Calculated properties

tetragonal PdTi4 (space group I4/mmm) was studied in revTPSS (remark: doubtful: it includes the strain energy of another functional's geometry), where its formation energy equals -0.2 eV/atom.
ZrSnSe2Te2 (space group P2/m) was studied in r2SCAN+rVV10, where its formation energy equals -0.8 eV/atom.
Zn6S5Se (space group C2/m) was studied in DFT (PBEsol), where its formation energy equals -0.5 eV/atom.
tetragonal Ag2Cu (space group P4/mmm) was studied in optB86b-vdW (remark: doubtful: it includes the strain energy of another functional's geometry), where its formation energy equals 0.1 eV/atom.
orthorhombic Al4NiPdRu4 (space group Amm2) was studied in AM05, where its formation energy equals -0.4 eV/atom.
SnSi3Ge6 (space group Cm) was studied in DFT (PBEsol), where its formation energy equals 0.0 eV/atom.
In4Al2AsSb5 (space group P3m1) was studied in TM, where its formation energy equals 0.0 eV/atom.
Within MACE-MPA-0 (machine-learned potential), tetragonal FeMn2V3 (space group P4/mmm) is found to have a formation energy of -0.3 eV/atom.
tetragonal AgO4SbZn (space group I-4) was studied in TPSS (remark: doubtful: it includes the strain energy of another functional's geometry), where its formation energy equals -1.0 eV/atom.
Within DFT (r2SCAN), tetragonal Au3RhTi4 (space group I4/mmm) is found to have a formation energy of -0.5 eV/atom.
Within DFT (r2SCAN), RhPS (space group P213) is found to have a formation energy of -0.9 eV/atom.
Within hybrid DFT (HSE06), A15 AlMo3 (space group Pm-3n) is found to have a formation energy of -0.2 eV/atom.
Within hybrid DFT (HSE06), tetragonal ordered AgIn0.5Al0.5Te2 (space group I-4) (remark: doubtful: it includes the strain energy of another functional's geometry) is found to have a formation energy of -0.5 eV/atom.
Within optB88-vdW, trigonal NbSe3TeW (space group P3m1) is found to have a formation energy of -0.5 eV/atom.
Within PET-OMAD-S (machine-learned potential), rhombohedral Cu5Pt3 (space group R-3m) is found to have a formation energy of -0.1 eV/atom.
Within DFT (LDA), CdAg2I4 (space group I-42m) (remark: doubtful: it includes the strain energy of another functional's geometry) is found to have a formation energy of -0.6 eV/atom.
Within rMS-RPBEl, PtNi2Pb (space group I-4m2) is found to have a formation energy of 0.1 eV/atom.
Within r2SCAN+D3(BJ), tetragonal InMg2NaS4 (space group I-42m) (remark: doubtful: it includes the strain energy of another functional's geometry) is found to have a formation energy of -1.4 eV/atom.
monoclinic ordered In0.25Al0.75P0.5Sb0.5 (space group Cm) was studied in DFT (PBEsol), where its formation energy equals -0.3 eV/atom.
Within DFT (PBEsol), trigonal HfN6WZr4 (space group P3m1) is found to have a formation energy of -1.6 eV/atom.
Within DFT (PBEsol), monoclinic ordered LaAlSe0.5S1.5 (space group Pm) is found to have a formation energy of -1.5 eV/atom.
monoclinic AlTi (space group P21/m) was studied in DFT (r2SCAN), where its formation energy equals -0.4 eV/atom. When AlTi (δ) is measured, the formation enthalpy is -73.9 kJ/mol.
monoclinic GeHgLi2S2Te2 (space group C2) was studied in PBEsol+D3(BJ), where its formation energy equals -0.6 eV/atom.
Within DFT (r2SCAN), cubic Al4N3P (space group P-43m) is found to have a formation energy of -1.1 eV/atom.